Crystal, Functional, Remark, Result
amorphous Ti83Ta17 oxide, r2SCAN+rVV10, a learned potential made the glass, density ρ 4.84 g/cc
a-GeTeSe (atomic ratio Ge:Te:Se = 28:66:6), r2SCAN+rVV10, a learned potential made the glass, density ρ 5.328 g/cc; modulus of elasticity in tension 21.365 GPa; mean coordination number ⟨r⟩ 2.623; average bond length 2.654 Å; ΔE_form 0.042 eV atom⁻¹